RPBE on r2SCAN geometries predicts that Ni dissolved in W (No. 223) (remark: the same calculation in r2SCAN missed its lab check) has a Q_int (equilibrium, from the most stable site) of 4.66 eV.
r²SCAN predicts that dissolved Zn in NiSi2 (Fm-3m) (rich limits set by the pure elements or spontaneous vacancies, ignoring other compounds) (remark: not checked against measurements) has an equilibrium E_a for interstitial diffusion from the ground-state site, Ni-rich of 5.78 eV and an equilibrium E_a for interstitial diffusion from the ground-state site, Si-rich of 5.61 eV.
RPBE on r2SCAN geometries gives dissolved Si in TaN (P-62m) (rich limits set by the pure elements or spontaneous vacancies, ignoring other compounds) (remark: not checked against measurements; may not be converged with the cell's size; this route is in doubt) an equilibrium E_a for interstitial diffusion from the ground-state site, Ta-rich of 6.80 eV and an equilibrium E_a for interstitial diffusion from the ground-state site, N-rich of 8.77 eV.
PBEsol on r2SCAN geometries predicts that Au dissolved in N1 V1 (No. 187) (rich limits set by the pure elements or spontaneous vacancies, ignoring other compounds) (remark: not checked against measurements) has an equilibrium E_a for interstitial diffusion from the ground-state site, V-rich of 9.78 eV and an equilibrium E_a for interstitial diffusion from the ground-state site, N-rich of 12.53 eV.
optB86b-vdW on r2SCAN geometries predicts that dissolved Re in NbN (P-6m2) (rich limits set by the pure elements or spontaneous vacancies, ignoring other compounds) (remark: not checked against measurements) has an equilibrium E_a for interstitial diffusion from the ground-state site, Nb-rich of 10.92 eV and an equilibrium E_a for interstitial diffusion from the ground-state site, N-rich of 13.59 eV.
optB86b-vdW on r2SCAN geometries predicts that Be dissolved in Mo1 P1 (No. 187) (rich limits set by the pure elements or spontaneous vacancies, ignoring other compounds) (remark: not checked against measurements) has an equilibrium E_a for interstitial diffusion from the ground-state site, Mo-rich of 2.99 eV and an equilibrium E_a for interstitial diffusion from the ground-state site, P-rich of 1.90 eV.
r²SCAN predicts that Re dissolved in C1 Mo2 (No. 60) (rich limits set by the pure elements or spontaneous vacancies, ignoring other compounds) (remark: not checked against measurements) has an equilibrium E_a for interstitial diffusion from the ground-state site, Mo-rich of 6.21 eV and an equilibrium E_a for interstitial diffusion from the ground-state site, C-rich of 6.47 eV.
optB86b-vdW on r2SCAN geometries gives W dissolved in C1 Mo1 (No. 187) (rich limits set by the pure elements or spontaneous vacancies, ignoring other compounds) (remark: not checked against measurements) an equilibrium E_a for interstitial diffusion from the ground-state site, Mo-rich of 12.51 eV and an equilibrium E_a for interstitial diffusion from the ground-state site, C-rich of 12.96 eV.
optB86b-vdW on r2SCAN geometries predicts that dissolved In in Mo3Si (Pm-3n) (rich limits set by the pure elements or spontaneous vacancies, ignoring other compounds) (remark: not checked against measurements) has an equilibrium E_a for interstitial diffusion from the ground-state site, Mo-rich of 9.49 eV and an equilibrium E_a for interstitial diffusion from the ground-state site, Si-rich of 8.27 eV.
r²SCAN predicts that Mg dissolved in Mo1 N1 (No. 62) (rich limits set by the pure elements or spontaneous vacancies, ignoring other compounds) (remark: not checked against measurements; the perfect host can distort, which makes this less sure; this route is in doubt) has an equilibrium E_a for interstitial diffusion from the ground-state site, Mo-rich of 9.71 eV and an equilibrium E_a for interstitial diffusion from the ground-state site, N-rich of 10.74 eV.
RPBE on r2SCAN geometries predicts that In dissolved in Si1 Ti1 (No. 62) (rich limits set by the pure elements or spontaneous vacancies, ignoring other compounds) (remark: not checked against measurements) has an equilibrium E_a for interstitial diffusion from the ground-state site, Ti-rich of 6.85 eV and an equilibrium E_a for interstitial diffusion from the ground-state site, Si-rich of 5.37 eV.
RPBE on r2SCAN geometries predicts that dissolved Au in V2N (P-31m) (rich limits set by the pure elements or spontaneous vacancies, ignoring other compounds) (remark: not checked against measurements) has an equilibrium E_a for interstitial diffusion from the ground-state site, V-rich of 4.07 eV and an equilibrium E_a for interstitial diffusion from the ground-state site, N-rich of 5.35 eV.
RPBE on r2SCAN geometries predicts that Li dissolved in Ir1 O2 (No. 136) (rich limits set by the pure elements or spontaneous vacancies, ignoring other compounds) (remark: not checked against measurements) has an equilibrium E_a for interstitial diffusion from the ground-state site, Ir-rich of 1.10 eV and an equilibrium E_a for interstitial diffusion from the ground-state site, O-rich of 2.93 eV.
optB86b-vdW on r2SCAN geometries gives Zn dissolved in Ir1 Si1 (No. 62) (rich limits set by the pure elements or spontaneous vacancies, ignoring other compounds) (remark: not checked against measurements) an equilibrium E_a for interstitial diffusion from the ground-state site, Ir-rich of 2.12 eV and an equilibrium E_a for interstitial diffusion from the ground-state site, Si-rich of 2.88 eV.
optB86b-vdW on r2SCAN geometries gives Ge dissolved in Si2 Ti1 (No. 63) (rich limits set by the pure elements or spontaneous vacancies, ignoring other compounds) (remark: not checked against measurements) an equilibrium E_a for interstitial diffusion from the ground-state site, Ti-rich of 6.52 eV and an equilibrium E_a for interstitial diffusion from the ground-state site, Si-rich of 5.67 eV.
RPBE on r2SCAN geometries gives dissolved Mo in NbSi2 (P6222) (rich limits set by the pure elements or spontaneous vacancies, ignoring other compounds) (remark: not checked against measurements) an equilibrium E_a for interstitial diffusion from the ground-state site, Nb-rich of 4.87 eV and an equilibrium E_a for interstitial diffusion from the ground-state site, Si-rich of 6.45 eV.
optB86b-vdW on r2SCAN geometries predicts that V dissolved in N3 Nb4 (No. 139) (rich limits set by the pure elements or spontaneous vacancies, ignoring other compounds) (remark: not checked against measurements) has an equilibrium E_a for interstitial diffusion from the ground-state site, Nb-rich of 7.34 eV and an equilibrium E_a for interstitial diffusion from the ground-state site, N-rich of 9.35 eV.
RPBE on r2SCAN geometries gives Ga dissolved in Si3 Ti5 (No. 193) (rich limits set by the pure elements or spontaneous vacancies, ignoring other compounds) (remark: not checked against measurements) an equilibrium E_a for interstitial diffusion from the ground-state site, Ti-rich of 3.60 eV and an equilibrium E_a for interstitial diffusion from the ground-state site, Si-rich of 1.98 eV.
r²SCAN gives Ti dissolved in C1 Nb1 (No. 225) (rich limits set by the pure elements or spontaneous vacancies, ignoring other compounds) (remark: not checked against measurements; this route is in doubt) an equilibrium E_a for interstitial diffusion from the ground-state site, Nb-rich of 10.35 eV and an equilibrium E_a for interstitial diffusion from the ground-state site, C-rich of 10.42 eV.
PBEsol on r2SCAN geometries gives Pt dissolved in N1 Nb2 (No. 162) (rich limits set by the pure elements or spontaneous vacancies, ignoring other compounds) (remark: not checked against measurements; a lower, disordered structure isn't counted; this route is in doubt) an equilibrium E_a for interstitial diffusion from the ground-state site, Nb-rich of 4.05 eV and an equilibrium E_a for interstitial diffusion from the ground-state site, N-rich of 5.65 eV.
RPBE on r2SCAN geometries predicts that Mg dissolved in B2 Ti1 (No. 191) (rich limits set by the pure elements or spontaneous vacancies, ignoring other compounds) (remark: not checked against measurements; may not be converged with the cell's size; this route is in doubt) has an equilibrium E_a for interstitial diffusion from the ground-state site, Ti-rich of 9.14 eV and an equilibrium E_a for interstitial diffusion from the ground-state site, B-rich of 12.25 eV.